Simulation summary

| Crystal | Space group | Method | Result |
|---|---|---|---|
| BaSr2MnBr8 | P2/m | r2SCAN+U+rVV10 | b-axis electron effective mass 0.40 m0; electron m* at 12° relative to the a axis 0.46 m0; electron effective mass in a direction tilted 12 degrees from the perpendicular to the ab plane 0.51 m0 |
| NiIr4In5 | P4/mmm | r²SCAN | density of electronic states at εF 0.37 per eV per atom |
| SrSb | P-62m | r2SCAN+rVV10 | shear modulus of elasticity 21.0 GPa; E 52.8 GPa; Poisson's ratio (μ) 0.26; mass per unit volume 4.69 g cm⁻³; hydrostatic bulk modulus 35.9 GPa; universal anisotropy factor AU 0.12 |
| CaLa7Sc8O24 | Pm | r²SCAN | hydrostatic bulk modulus 163 GPa |
| Sr2PtZn4Ge3 | P-4m2 | r²SCAN | average Bader volume of Sr 18.6 Å3; average Bader volume of Pt 25.1 Å3; average Bader volume of Zn 16.0 Å3; average Bader volume of Ge 24.2 Å3 |
| CaRhBi2 | P4/nmm | r2SCAN+rVV10 | ħω_p 5.88 eV; √⟨v_F²⟩ 8.73 ×10⁵ m/s; interconnect figure of merit ρλ 14.8 ×10⁻¹⁶ Ω m²; minimum plasma frequency 1.73 eV; maximum Drude plasma frequency 7.10 eV; product of resistivity and electron mean free path along the most favourable axis 10.5 ×10⁻¹⁶ Ω m² |
| MoO3 (molybdenum(VI) oxide) | Pc | r2SCAN+rVV10 | number of electrons in occupied 4d states per Mo atom 3.3; molybdenum 4d band centre (filled states only, valence band top at zero) -4.61 eV; number of electrons in occupied 2p states per O atom 4.7; oxygen 2p band centre (filled states only, valence band top at zero) -2.91 eV |
| Cs2IF | P4/nmm | r2SCAN shifted to the HSE06 gap+SOC | n(E ⊥ c) at 589 nm 1.70; index of refraction along c at a wavelength of 589 nm 1.69 |
| HgC4N3H5Cl2 | P21/m | r2SCAN+rVV10 | heat of formation -0.25 eV per atom |
| KCrVCl6 | P-31c | r2SCAN+U+rVV10 | electron band mass 28.00 m0 |
| VPt9In2 | P4/mmm | r²SCAN | Bader partial charge averaged over V sites 1.45 e; Bader partial charge averaged over Pt sites -0.41 e; Bader partial charge averaged over In sites 1.12 e |
| TaNbSn | I4mm | r²SCAN | bandgap calculated with spin–orbit coupling (SOC) 0.00 eV |